Simulation summary

crystal & case & theory & distance from the Nb atom to its nearest neighbour, Te (charge +2) [Å] & displacement of the Nb atom from the lattice site (charge +2) [Å] & distance from the Nb atom to its nearest neighbour, Te (charge +1) [Å] & displacement of the Nb atom from the lattice site (charge +1) [Å] & distance from the Nb atom to its nearest neighbour, Te (charge 0) [Å] & displacement of the Nb atom from the lattice site (charge 0) [Å] \\
\hline
CdTe & substitutional niobium impurity at the cadmium site & DD-RSH-CAM & 2.68 & 0.06 & 2.73 & 0.07 & 2.79 & 0.16 \\